Calculated properties

According to TASK, C on Si's site near the interface of SiO2 on the polar faces of 4H-SiC (1.3 Å into the amorphous SiO2 from interface 2, the C face, (000-1), of 4H-SiC against SiO2, at a site bonded to 4 O) (remark: one site in one model; includes a wider rearrangement of the stack; involves a charge that breaks a bond of the interface's own; the same calculation in HSE06 missed its lab check) has a U_eff = E(q+1) + E(q−1) − 2E(q) at q = -1 of 0.66 eV.